DFT results

| formula | symmetry | case | theory | nearest-neighbour Sc–Se distance, charge state 0 [Å] | off-center displacement of Sc (charge state 0) [Å] | nearest-neighbour Sc–Se distance, charge state -1 [Å] | off-center displacement of Sc (charge state -1) [Å] | nearest-neighbour Sc–Se distance, charge state -2 [Å] | off-center displacement of Sc (charge state -2) [Å] |
|---|---|---|---|---|---|---|---|---|---|
| 2H-WSe2 | P63/mmc | Sc on W's site | DD-RSH-CAM | 2.59 | 0.02 | 2.59 | 0.01 | 2.60 | 0.01 |